DFT (r2SCAN) gives LiBeAs (space group No. 129) (for T = 300 K) a grain-interior phonon thermal conductivity parallel to a at 100 nm grain size of 7.5 W/m·K, a b-axis lattice thermal conductivity of a single 100 nm grain of 7.5 W/m·K and a c-axis lattice thermal conductivity of a single 100 nm grain of 2.5 W/m·K.